First-principles data

Calculations on Ag at the coincidence interface of Mo(110) with N-terminated WC-type TaN(0001) (one solute atom per 1.05 nm², matched at 15:14 surface cells, rotated by 0.4°, TaN strained by 1.4% and -0.7%) with r²SCAN (remark: this method missed its lab check; an idealized interface, with no sites tried inside the TaN; the fracture surfaces are metastable) yield a Δ(2γ_int) per solute atom in the Rice-Wang model, solute on the TaN fracture surface (negative = embrittling) of -0.68 eV and a solute effect on work of separation, ΔW_sep per unit area, solute on the TaN cleavage surface of -0.10 J m-2.

Calculations on Ru substituting for Ni at the Σ11 (113)[1-10] symmetric tilt grain boundary in fluorite NiSi2 (one solute atom per 0.72 nm²) with r²SCAN (remark: not checked against measurements; the cut leaves faces that lie above the crystal's plain ones) yield a Δ(2γ_int) per solute atom in the Rice-Wang model, solute in the as-cleaved position (negative = embrittling) of 0.85 eV, a change in work of separation per area, solute retained at the site exposed by cleavage of 0.19 J m-2 and an energy to transfer the solute from a substitutional site in bulk NiSi₂ to the free-surface site where cleavage leaves it of 0.74 eV.

With r²SCAN, we obtain for In at the (20-21)[1-210] symmetric tilt grain boundary of hcp Ru (1 solute atom per 0.72 nm²) (remark: only its sign was checked against measurements; the host has moments that may be an artifact) a Rice-Wang strengthening energy per solute atom (positive = strengthening, negative = embrittling), solute in its most stable site on either fracture surface of -1.56 eV and a Δ(2γ_int), solute at its most stable site on either fracture surface of -0.35 J m-2.

With PBEsol, we obtain for O segregated at the Σ5 (210)[001] symmetric tilt grain boundary in fcc Al (1 solute atom per 0.89 nm²) (remark: only its sign in r2SCAN was checked against measurements) a Rice-Wang strengthening energy per solute atom (positive = strengthening, negative = embrittling), solute in its most stable site on either fracture surface of -0.32 eV.

Calculations on the Si_Al substitutional defect at the RuAl(110)/Ti(0001) coincidence-lattice interface (interfacial solute density of one atom per 1.26 nm², 10:18 surface cells in coincidence at 5.3°, titanium layer strained by -2.2% and -4.2%) with RPBE (remark: the same calculation in r2SCAN missed its lab check; an idealized interface, with no sites tried inside the Ti; a lower structure may exist; a lower, rearranged form isn't counted; the conductor would break within itself first) yield a Δ(2γ_int) per solute atom in the Rice-Wang model, solute on the RuAl fracture surface (negative = embrittling) of -0.09 eV.

Calculations on In at the Cu(111)/Al-terminated wurtzite AlN(0001) coincidence interface (one solute per 0.72 nm² of interface, lattice-matched at 13:9 surface cells with a 13.9° twist, mismatch strain of -2.2% and -2.2% taken up by AlN) with RPBE (remark: the same calculation in r2SCAN missed its lab check; an idealized interface, with no sites tried inside the AlN; the conductor would break within itself first; includes a transfer of charge that parted faces wouldn't have) yield a Δ(2γ_int) per solute atom in the Rice-Wang model, solute on the AlN fracture surface (negative = embrittling) of -0.67 eV.

With r²SCAN, we obtain for H at the Rh/SiO₂ coincidence phase boundary, (111) plane of Rh against the O-terminated (0001) plane of α-quartz SiO₂ (one solute per 0.81 nm² of interface, lattice-matched at 13:4 surface cells with a 13.9° twist, mismatch strain of -1.5% and -1.5% taken up by SiO₂) (remark: this method missed its lab check; an idealized interface, with no sites tried inside the SiO2; the host has moments that may be an artifact; the fracture surfaces are metastable; the bare oxygen-rich face may have a lower form) a Rice-Wang embrittlement energy per solute atom, signed negative for embrittlers and positive for cohesion enhancers, solute ending up on the Rh fracture surface of -0.81 eV and a change in work of separation per area for cleavage that leaves the solute on rhodium of -0.16 J m-2.

Calculations on Ag at the coincidence interface of Mo(110) with N-terminated wurtzite AlN(000-1) (one solute atom per 0.84 nm², matched at 6:5 surface cells, rotated by 19.5°, AlN strained by 1.4% and -0.6%) with RPBE (remark: the same calculation in r2SCAN missed its lab check; an idealized interface, with no sites tried inside the AlN) yield a Rice-Wang embrittlement energy per solute atom, signed negative for embrittlers and positive for cohesion enhancers, solute ending up on the Mo fracture surface of -1.03 eV.

With r²SCAN, we obtain for B in an interstitial site at the commensurate WSi₂(110)/TiN(111) interface, WSi₂ in its tetragonal form and TiN with N termination (one solute per 0.71 nm² of interface, lattice-matched at 4:9 surface cells with a 0.2° twist, mismatch strain of 1.2% and 0.4% taken up by TiN) (remark: this method missed its lab check; an idealized interface, with no sites tried inside the TiN; the fracture surfaces are metastable) a Δ(2γ_int) per solute atom in the Rice-Wang model, solute on the TiN fracture surface (negative = embrittling) of -1.73 eV and a solute effect on work of separation, ΔW_sep per unit area, solute on the TiN cleavage surface of -0.39 J m-2.

With r²SCAN, we obtain for Mg substituting for Ir at the Σ3 (112)[1-10] symmetric tilt grain boundary in CsCl-type IrAl (one solute atom per 0.88 nm²) (remark: not checked against measurements) a Rice-Wang strengthening energy per solute atom (positive = strengthening, negative = embrittling), solute in its most stable site on either fracture surface of -2.07 eV, a Δ(2γ_int), solute at its most stable site on either fracture surface of -0.38 J m-2 and a FS segregation energy of the solute from a substitutional site in bulk IrAl, minimum-energy site on either fracture surface (negative = bound) of -2.97 eV.

Calculations on N at the Σ5 (001) twist grain boundary in fcc Ir (1 solute atom per 0.74 nm²) with RPBE (remark: only its sign in r2SCAN was checked against measurements) yield a Rice-Wang strengthening energy per solute atom (positive = strengthening, negative = embrittling), solute in its most stable site on either fracture surface of -1.43 eV.

With r²SCAN, we obtain for Bi-doped Σ3 (111)[1-10] symmetric tilt grain boundary in bcc Mo (1 solute atom per 0.69 nm²) (remark: only its sign was checked against measurements) a Δ(2γ_int) per solute atom in the Rice-Wang model, solute in the as-cleaved position (negative = embrittling) of -2.64 eV and a change in work of separation per area, solute retained at the site exposed by cleavage of -0.61 J m-2.